When In5NAs4 in Imm2 is calculated with PBEsol, the formation energy is -0.1 eV per atom. When Cs2NaZnF6 in Fm-3m is calculated with PBEsol, the formation energy is -2.4 eV per atom. When MgSc2In in Pmmm is calculated with r2SCAN, the formation energy is -0.3 eV per atom. When Ni10SnMn in C2/m is calculated with optB86b-vdW (remark: doubtful: it includes the strain energy of another functional's geometry), the formation energy is -0.1 eV per atom. When AuAg3TeSe in R3 is calculated with LDA (remark: doubtful: it includes the strain energy of another functional's geometry), the formation energy is 0.1 eV per atom. When Pb3Sr2BaS6 in C2/m is calculated with MACE-MPA-0+D3(BJ) (machine-learned potential), the formation energy is -1.4 eV per atom. We ran TM on AlLiCs2F6 in P-3m1 and found that its formation energy is -3.3 eV per atom. We ran SevenNet-l3i5 (machine-learned potential) on Cs2AuI in Fm-3m and found that its formation energy is -0.9 eV per atom. We ran LAK on MoWZrN2 in Cc (remark: doubtful: it includes the strain energy of another functional's geometry) and found that its formation energy is -0.6 eV per atom. When Pt3Mo in Pmmn is calculated with PBEsol, the formation energy is -0.3 eV per atom. When Cd4SSe2Te in Pmm2 is calculated with PET-OMAD-S (machine-learned potential), the formation energy is -0.5 eV per atom. When Ni2TaAl3 in Cmmm is calculated with OFR2, the formation energy is -0.4 eV per atom. We ran LDA on GeC2O4 in C2/c and found that its formation energy is -1.2 eV per atom. We ran optPBE-vdW on SrCuPtGe2 in I-4m2 and found that its formation energy is -0.6 eV per atom. We ran LDA on CdPtY2 in Fm-3m and found that its formation energy is -0.8 eV per atom. We ran PET-OMAD-S (machine-learned potential) on TaGe2 in P6222 and found that its formation energy is -0.3 eV per atom.